Computed values

TiSiN2O [Cc] was studied in PBEsol, where its ⟨d⟩ from the Ti site to its 4 NNs equals 1.884 angstrom. O6Si2Ti [C2] (on the lattice of Si2GeO6) was studied in PBE (remark: doubtful), where its ⟨d⟩ from the Ti site to its 4 NNs equals 1.811 angstrom. Within PBEsol, ordered Hf0.5Ti0.5O2 [P2_1/m] is found to have a ⟨d⟩ from the Ti site to its 4 NNs of 1.948 angstrom.